Computed values

At the r2SCAN on HSE06 geometries level, the As–B complex (As_Si–B_C) in 4H-carborundum (4H polytype, charge +1, spin 1/2, on the quasi-cubic site of C and the quasi-cubic site of Si, about C1 symmetry, nucleus: Si with 3 C at 1.88 to 1.89 Å and 1 B at 1.93 Å, 1.93 Å from the atom with the most spin) (remark: probably depends on the cell's size; the isotropic part lacks core polarization) shows an isotropic hyperfine constant a(²⁹Si) of 17.6 MHz and an axial spin-dipolar term b of the ²⁹Si A-tensor (A∥ = a_iso + 2b) of 0.47 MHz.

At the HSE06 level, the Ge–S complex (Ge_Si–S_Si) in elemental silicon (charge +1, spin 1/2, about C3v symmetry, nucleus: Si with 4 Si at 2.35 to 2.36 Å, 3.87 Å from the atom with the most spin, mean of 6 alike) (remark: the isotropic part lacks core polarization) shows an isotropic hyperfine constant a(²⁹Si) of -6.32 MHz and an axial spin-dipolar term b of the ²⁹Si A-tensor (A∥ = a_iso + 2b) of -0.52 MHz.